Relaxed structures from a DFT study of Mg substituting for Rh at the Σ3 (112)[1-10] symmetric tilt grain boundary in CsCl-type RhAl

They can include metastable forms and reference structures, such as a clean host or a free molecule. Learned potentials proposed many of the starting structures, and made any amorphous part.

A slab (Al96MgRh95), relaxed in r2SCAN with the first 24 atoms held:
192
Lattice="8.4246 5.159 0 -8.4246 5.159 0 0 0 41.01" pbc="T T F"
Rh -4.213 4.344 18.525
Rh 0 4.344 18.525
Rh 4.213 4.344 18.525
Rh 0 9.503 18.525
Al 0 1.785 18.557
Al -4.212 6.944 18.557
Al 0 6.944 18.557
Al 4.212 6.944 18.557
Rh -2.107 2.648 19.896
Rh 2.106 2.648 19.896
Al -6.319 5.22 19.896
Al -2.106 5.22 19.896
Al 2.106 5.22 19.896
Al 6.318 5.22 19.896
Rh -2.106 7.807 19.896
Rh 2.106 7.807 19.896
Al 0 1.784 21.236
Al -4.212 6.943 21.236
Al 0 6.943 21.236
Al 4.212 6.943 21.236
Rh -4.213 4.344 21.27
Rh 0 4.344 21.27
Rh 4.213 4.344 21.27
Rh 0 9.503 21.27
Mg 4.209 5.809 5.968
Al 0.002 3.428 6.511
Al -4.22 3.452 6.464
Al -0.021 8.587 6.511
Rh -0.033 0.827 6.586
Al 4.203 3.177 6.554
Rh -4.219 5.921 6.612
Rh 0.017 5.985 6.586
Al 2.083 1.643 7.516
Al -2.097 6.803 7.516
Al -2.083 1.694 7.582
Rh 2.187 4.268 7.596
Rh 6.221 4.27 7.596
Al 2.068 6.853 7.58
Rh -6.332 4.209 7.657
Rh -2.111 4.209 7.659
Al 4.205 5.135 8.848
Rh 0.019 2.575 8.91
Al -4.221 5.122 8.882
Al -0.005 5.148 8.851
Rh -4.22 7.708 8.932
Rh -0.034 7.734 8.91
Rh 4.204 7.665 8.875
Al -0.011 10.306 8.852
Al -2.116 3.44 10.038
Al 2.108 3.442 10.028
Al -2.122 8.601 10.028
Al 2.102 8.599 10.037
Rh -6.325 6.023 10.102
Rh -2.114 6.024 10.101
Rh 2.101 6.017 10.087
Rh 6.309 6.017 10.086
Al -0.004 1.721 11.292
Rh -4.218 4.301 11.314
Rh -0.001 4.3 11.296
Rh 4.206 4.299 11.306
Al -4.218 6.873 11.31
Al -0.008 6.88 11.293
Al 4.206 6.883 11.288
Rh -0.012 9.46 11.296
Rh -2.11 2.597 12.511
Rh 2.101 2.599 12.523
Al -6.325 5.172 12.501
Al -2.109 5.172 12.501
Al 2.1 5.17 12.5
Al 6.314 5.171 12.5
Rh -2.112 7.758 12.523
Rh 2.1 7.756 12.511
Rh -0.005 0.873 13.719
Al -4.216 3.459 13.723
Al -0.004 3.461 13.719
Al 4.208 3.461 13.724
Rh -4.216 6.035 13.731
Rh -0.004 6.032 13.719
Rh 4.208 6.034 13.717
Al -0.005 8.619 13.719
Al -2.109 1.742 14.946
Al 2.103 1.743 14.949
Rh -6.322 4.327 14.942
Rh -2.109 4.327 14.942
Rh 2.103 4.33 14.944
Rh 6.315 4.33 14.944
Al -2.109 6.902 14.949
Al 2.103 6.901 14.946
Rh -4.215 2.605 16.122
Rh -0.002 2.606 16.122
Rh 4.21 2.608 16.126
Rh -0.002 7.765 16.122
Al -0.002 0.033 16.169
Al -4.215 5.191 16.171
Al -0.002 5.192 16.169
Al 4.21 5.193 16.169
Al -2.107 3.476 17.413
Al 2.105 3.476 17.413
Rh -6.32 6.069 17.387
Rh -2.107 6.068 17.387
Rh 2.105 6.069 17.387
Rh 6.317 6.069 17.387
Al -2.107 8.635 17.413
Al 2.105 8.635 17.413
Al -2.107 3.475 22.377
Al 2.105 3.475 22.377
Rh -6.32 6.068 22.406
Rh -2.107 6.068 22.407
Rh 2.105 6.068 22.407
Rh 6.317 6.068 22.407
Al -2.107 8.633 22.377
Al 2.105 8.633 22.377
Al -0.002 0.032 23.625
Al -4.215 5.191 23.625
Al -0.002 5.191 23.625
Al 4.21 5.191 23.625
Rh -4.214 2.606 23.671
Rh -0.002 2.606 23.671
Rh 4.21 2.606 23.671
Rh -0.002 7.765 23.671
Al -2.109 1.74 24.841
Al 2.103 1.74 24.841
Al -2.109 6.899 24.841
Al 2.103 6.899 24.841
Rh -6.322 4.324 24.851
Rh -2.109 4.324 24.851
Rh 2.103 4.324 24.851
Rh 6.315 4.324 24.851
Rh -0.004 0.876 26.071
Al -4.216 3.461 26.075
Al -0.004 3.461 26.075
Al 4.208 3.461 26.075
Rh -4.217 6.035 26.071
Rh -0.004 6.035 26.071
Rh 4.208 6.036 26.071
Al -0.004 8.62 26.075
Rh -2.111 2.591 27.28
Rh 2.101 2.591 27.28
Al -6.324 5.172 27.281
Al -2.112 5.172 27.281
Al 2.101 5.172 27.281
Al 6.313 5.172 27.281
Rh -2.111 7.75 27.28
Rh 2.101 7.75 27.28
Al -0.006 1.726 28.509
Rh -4.219 4.314 28.489
Rh -0.007 4.314 28.489
Rh 4.206 4.314 28.489
Al -4.218 6.886 28.509
Al -0.006 6.886 28.509
Al 4.206 6.886 28.509
Rh -0.007 9.473 28.489
Al -2.113 3.436 29.714
Al 2.099 3.436 29.714
Rh -6.325 6.015 29.702
Rh -2.113 6.015 29.702
Rh 2.099 6.015 29.702
Rh 6.311 6.015 29.702
Al -2.113 8.595 29.714
Al 2.099 8.595 29.714
Rh -0.008 2.578 30.906
Rh 4.205 2.578 30.906
Rh -0.008 7.737 30.906
Rh 4.205 7.737 30.906
Al -4.22 5.155 30.972
Al -0.008 5.155 30.972
Al 4.205 5.155 30.972
Al 8.417 5.155 30.972
Rh -6.326 4.282 32.092
Rh -2.114 4.282 32.092
Rh 2.098 4.282 32.092
Rh 6.31 4.282 32.092
Al -2.114 1.708 32.151
Al 2.099 1.708 32.151
Al -2.114 6.867 32.151
Al 2.099 6.867 32.151
Rh -0.006 0.786 33.357
Rh -4.218 5.945 33.357
Rh -0.006 5.945 33.357
Rh 4.206 5.945 33.357
Al -4.219 3.389 33.482
Al -0.007 3.389 33.482
Al 4.205 3.389 33.482
Al -0.007 8.548 33.482
Rh -2.112 2.548 34.42
Rh 2.1 2.548 34.42
Rh -2.112 7.707 34.42
Rh 2.1 7.707 34.42
Al -6.324 5.137 34.494
Al -2.112 5.137 34.494
Al 2.1 5.137 34.494
Al 6.313 5.137 34.494

A slab (Al96MgRh95), relaxed in r2SCAN with the first 24 atoms held:
192
Lattice="8.4246 5.159 0 -8.4246 5.159 0 0 0 41.01" pbc="T T F"
Rh -4.213 4.344 18.525
Rh 0 4.344 18.525
Rh 4.213 4.344 18.525
Rh 0 9.503 18.525
Al 0 1.785 18.557
Al -4.212 6.944 18.557
Al 0 6.944 18.557
Al 4.212 6.944 18.557
Rh -2.107 2.648 19.896
Rh 2.106 2.648 19.896
Al -6.319 5.22 19.896
Al -2.106 5.22 19.896
Al 2.106 5.22 19.896
Al 6.318 5.22 19.896
Rh -2.106 7.807 19.896
Rh 2.106 7.807 19.896
Al 0 1.784 21.236
Al -4.212 6.943 21.236
Al 0 6.943 21.236
Al 4.212 6.943 21.236
Rh -4.213 4.344 21.27
Rh 0 4.344 21.27
Rh 4.213 4.344 21.27
Rh 0 9.503 21.27
Al -4.217 3.42 6.513
Al -0.005 3.42 6.513
Al 4.207 3.42 6.513
Al -0.005 8.579 6.513
Rh -0.005 0.83 6.587
Rh -4.218 5.989 6.587
Rh -0.005 5.989 6.587
Rh 4.207 5.989 6.587
Al -2.112 1.672 7.526
Al 2.1 1.672 7.526
Al -2.112 6.831 7.526
Al 2.1 6.831 7.526
Rh -6.324 4.228 7.651
Rh -2.111 4.228 7.651
Rh 2.101 4.228 7.651
Rh 6.313 4.228 7.651
Rh -0.007 2.566 8.915
Al -4.219 5.151 8.858
Al -0.007 5.151 8.858
Al 4.205 5.151 8.858
Rh -4.219 7.725 8.915
Rh -0.007 7.725 8.915
Rh 4.205 7.725 8.915
Al -0.007 10.31 8.858
Al -2.113 3.438 10.038
Al 2.099 3.438 10.038
Al -2.113 8.597 10.038
Al 2.099 8.597 10.038
Rh -6.325 6.021 10.101
Rh -2.113 6.021 10.101
Rh 2.099 6.021 10.101
Rh 6.312 6.021 10.101
Al -0.006 1.72 11.295
Rh -4.219 4.299 11.304
Rh -0.006 4.299 11.304
Rh 4.206 4.299 11.304
Al -4.218 6.879 11.295
Al -0.006 6.879 11.295
Al 4.206 6.879 11.295
Rh -0.006 9.458 11.304
Rh -2.112 2.598 12.522
Rh 2.1 2.598 12.522
Al -6.324 5.17 12.501
Al -2.111 5.17 12.501
Al 2.101 5.17 12.501
Al 6.313 5.17 12.501
Rh -2.112 7.757 12.522
Rh 2.1 7.757 12.522
Rh -0.004 0.872 13.721
Al -4.217 3.459 13.721
Al -0.004 3.459 13.721
Al 4.208 3.459 13.721
Rh -4.217 6.031 13.721
Rh -0.004 6.031 13.721
Rh 4.208 6.031 13.721
Al -0.004 8.618 13.721
Al -2.109 1.741 14.948
Al 2.103 1.741 14.948
Rh -6.322 4.327 14.945
Rh -2.109 4.327 14.945
Rh 2.103 4.327 14.945
Rh 6.315 4.327 14.945
Al -2.109 6.9 14.948
Al 2.103 6.9 14.948
Rh -4.215 2.605 16.123
Rh -0.002 2.605 16.123
Rh 4.21 2.605 16.123
Rh -0.002 7.764 16.123
Al -0.002 0.032 16.169
Al -4.215 5.191 16.169
Al -0.002 5.191 16.169
Al 4.21 5.191 16.169
Al -2.107 3.475 17.414
Al 2.105 3.475 17.414
Rh -6.32 6.068 17.387
Rh -2.107 6.068 17.387
Rh 2.105 6.068 17.387
Rh 6.317 6.068 17.387
Al -2.107 8.634 17.413
Al 2.105 8.634 17.414
Al -2.107 3.476 22.378
Al 2.105 3.476 22.377
Rh -6.32 6.07 22.406
Rh -2.108 6.07 22.406
Rh 2.104 6.069 22.406
Rh 6.318 6.069 22.406
Al -2.107 8.635 22.378
Al 2.105 8.635 22.378
Al -0.002 0.034 23.625
Al -4.215 5.194 23.625
Al -0.003 5.193 23.625
Al 4.21 5.195 23.624
Rh -4.215 2.611 23.67
Rh -0.002 2.608 23.672
Rh 4.21 2.61 23.671
Rh -0.002 7.767 23.672
Al -2.109 1.744 24.841
Al 2.103 1.743 24.841
Al -2.11 6.902 24.842
Al 2.102 6.903 24.84
Rh -6.322 4.328 24.853
Rh -2.109 4.328 24.853
Rh 2.102 4.327 24.852
Rh 6.316 4.328 24.852
Rh -0.003 0.879 26.074
Al -4.217 3.467 26.076
Al -0.005 3.464 26.075
Al 4.208 3.467 26.073
Rh -4.217 6.042 26.069
Rh -0.006 6.038 26.074
Rh 4.207 6.045 26.066
Al -0.005 8.623 26.075
Rh -2.108 2.595 27.281
Rh 2.101 2.595 27.283
Al -6.321 5.175 27.287
Al -2.115 5.175 27.287
Al 2.1 5.178 27.28
Al 6.312 5.178 27.28
Rh -2.113 7.754 27.284
Rh 2.096 7.754 27.28
Al -0.001 1.727 28.511
Rh -4.22 4.316 28.484
Rh -0.006 4.316 28.493
Rh 4.205 4.329 28.478
Al -4.22 6.89 28.51
Al -0.013 6.886 28.511
Al 4.205 6.897 28.507
Rh -0.009 9.475 28.494
Al -2.109 3.442 29.718
Al 2.105 3.44 29.715
Rh -6.315 6.014 29.709
Rh -2.125 6.014 29.709
Rh 2.099 6.021 29.704
Rh 6.308 6.02 29.706
Al -2.121 8.598 29.715
Al 2.092 8.601 29.718
Rh -4.222 2.61 30.901
Rh 0.009 2.567 30.901
Rh 4.203 2.586 30.906
Rh -0.028 7.726 30.901
Al -0.006 5.149 30.966
Al -4.221 5.187 31.027
Al 4.202 5.167 30.961
Al -0.013 10.308 30.965
Al -2.119 1.716 32.139
Rh -6.323 4.302 32.097
Rh -2.12 4.302 32.096
Rh 2.095 4.267 32.109
Rh 6.31 4.267 32.109
Al 2.098 6.874 32.14
Al 2.15 1.687 32.172
Al -2.17 6.845 32.172
Rh -0.033 0.79 33.339
Rh 0.013 5.949 33.341
Rh 4.201 5.967 33.324
Al -4.222 3.409 33.427
Al -0.023 3.382 33.443
Al 4.202 3.408 33.446
Al 0.003 8.541 33.445
Rh 2.083 2.51 34.445
Rh -2.138 2.591 34.409
Rh -2.103 7.669 34.446
Rh 2.118 7.752 34.411
Al -6.43 5.132 34.522
Al -2.02 5.132 34.52
Al 2.142 5.151 34.506
Al 6.262 5.151 34.506
Mg -4.224 6.904 35.724
